First-principles data

| compound | symmetry | case | functional | result |
|---|---|---|---|---|
| Fe2YGeP | I4mm | -1.2% uniaxial strain parallel to [110] | AM05 | mean density of states in a window of roughly ±0.2 eV centred on EF 0.592 states/eV per atom |
| Be2HgMgCd4Te8 | Imm2 | +2.4% [001]/[010] shear strain | PET-OMat-S (machine-learned potential) | strain energy Es 1.294 meV per atom; shear stress 0.523 GPa |